Simulation summary

| Crystal | Space group | System | Theory | Remark | Result | lab value |
|---|---|---|---|---|---|---|
| Mg3ZnO4 (11-20) | P3m1, No. 156 | 4.9 Å film | r2SCAN+D4 | - | calculated band-gap energy 2.78 eV | - |
| Fe5CoNi2 | Cmm2, No. 35 | - | r²SCAN | doubtful: it includes the strain energy of another functional's geometry | ΔHf -0.02 eV per atom | - |
| In4Al3GaN8 | Pm, No. 6 | - | SevenNet-0 (machine-learned potential) | - | G_VRH 70.96 GPa; VRH-averaged elastic modulus E 185.1 GPa; largest normal-mode wavenumber at the simulation cell's Brillouin-zone center 693.7 1/cm; energy of mixing ΔE_mix (reference states: InGaN2 and InAlN2, both in space group Pm) -4.703 meV per atom | - |
| RuFe2Ni (110) | P4/mmm, No. 123 | 8.4 Å film | GGA-PBEsol | - | net magnetization 1.74 μB/atom | - |
| Mg2SSe | R-3m, No. 166 | - | MACE-MPA-0 (machine-learned potential) | - | V/N 19.2 Å3/atom | - |
| W3MoTe7Se | Pm, No. 6 | - | optB86b-vdW | doubtful: it includes the strain energy of another functional's geometry | energy of mixing ΔE_mix (reference states: W3MoTe8 and W3MoSe8, both in space group Pm) 15.43 meV per atom | - |
| Au2Al | - | (001) film, about 9 Å thick, with In for the outermost Au | revPBE | doubtful | density of states within about 0.2 eV of the Fermi energy 0.419 states/eV per atom | - |
| Li2GeO3 | Cmc21 | (100) surface, 9.7 Å film | r²SCAN | - | ionization potential 6.46 eV | - |
| Bi2TaNb3Ge4Sb2 | I4mm, No. 107 | - | GGA-PBEsol | - | V/N 19.3 Å3/atom | - |
| Ni2ZnGe | Fm-3m, No. 225 | neutral Zn vacancy, 32-atom cell, from the pure elements | PET-OMat-S (machine-learned potential) | - | E_form 0.73 eV | - |
| gamma-TeO2 (001) | - | 13.2 Å film | HSE06@PBE | - | CBM depth below vacuum 3.60 eV | - |
| baddeleyite-type TiO2 (001) | - | 10.0 Å film | MACE-MPA-0+D3(BJ) (machine-learned potential) | - | surface formation energy 0.97 J m-2 | TiO2 (rutile, P42/mnm): mean surface energy = 2.2 J/m² (surface enthalpy) |
| Ag2BrCl | P-4m2, No. 115 | - | HSE06+D3(BJ) | - | calculated band-gap energy 2.56 eV | - |
| Pt2GeSi (010) | P2_1/m, No. 11 | 7.4 Å film | rSCAN | - | work function φ 4.87 eV | - |
| WAs2 | C2/m, No. 12 | neutral W vacancy, 36-atom cell | GGA-PBE | - | mean outward NN displacement Δr around the defect -0.035 Å; largest host-atom relaxation distance 0.181 Å | - |
| Li4ZnCdCl8 | F-43m, No. 216 | - | GGA-PBEsol | - | V/N 20.2 Å3/atom | - |
| NbP | I41md | - | PET-OMAD-S+D3(BJ) (machine-learned potential) | - | V/N 15.0 Å3/atom | - |
| Ge2STe | Pm, No. 6 | neutral S vacancy, 32-atom cell | DFT-LDA | - | calculated energy of the lowest unoccupied state relative to the highest occupied state 0.000 eV | - |
| InGaSSe | R3m | sheet, 1 layer | PBE+D3(BJ) | doubtful | ionization potential 5.91 eV | - |
| ilmenite-type MnGeO3 | R-3, No. 148 | neutral Ge vacancy, 40-atom cell | GGA-PBEsol | - | calculated max. energy gap near EF 0.419 eV; calculated energy of the lowest unoccupied state relative to the highest occupied state 0.419 eV | - |
| Ba2SnRuO6 | P4/mmm, No. 123 | - | GGA-PBEsol | - | V/N 13.4 Å3/atom | - |
| chalcopyrite-type ZnSiP2 (110) | - | 5.7 Å film | HSE06@PBE | - | CBM depth below vacuum 5.04 eV | - |
| Mo2TeS3 | Cm, No. 8 | sheet, 1 layer | vdW-DF | doubtful | CBM depth below vacuum 3.63 eV | - |
| chalcopyrite CuGaTe2 (110) | - | 8.6 Å film | GGA-PBEsol | doubtful: it includes the strain energy of another functional's geometry | surface formation energy 0.39 J m-2 | - |